First-principles data

crystal & symmetry & system & method & remark & result \\
\hline
NiAuSn$_{8}$ & C222 & -0.75% [010] uniaxial strain & PBE & - & DOS within ~0.2 eV of E$_{F}$ 0.372 states/eV per atom \\
AgGa & Pm$\bar{3}$m & - & vdW-DF-cx & - & DOS within ~0.2 eV of E$_{F}$ 0.355 states/eV per atom; mean Fermi velocity ⟨v$_{F}$⟩ 12.00 10⁵ m/s \\
CoPt$_{2}$Si$_{6}$ & I4/mmm & - & LDA & - & DOS within ~0.2 eV of E$_{F}$ 0.168 states/eV per atom \\
CuMg$_{4}$As$_{3}$ & P$\bar{6}$m2 & external pressure of 4 GPa & PBE & - & DOS within ~0.2 eV of E$_{F}$ 0.247 states/eV per atom \\
NbW2Al6 & C222 & - & r2SCAN & - & DOS within ~0.2 eV of E$_{F}$ 0.713 states/eV per atom \\
CrSbS3 & - & sheet & PBEsol & - & DOS within ~0.2 eV of E$_{F}$ 0.436 states/eV per atom; spin polarization ratio near the Fermi energy 87.39 %; maximum site-projected spin moment 2.712 μ_B \\
Co$_{2}$P & Fm$\bar{3}$m & using the Ir$_{2}$P cell parameters & PBE & doubtful & DOS within ~0.2 eV of E$_{F}$ 0.850 states/eV per atom \\
Ga$_{2}$Al$_{2}$N$_{2}$AsP & P2 & +1.5% (001) biaxial strain & AM05 & doubtful & DOS within ~0.2 eV of E$_{F}$ 0.104 states/eV per atom \\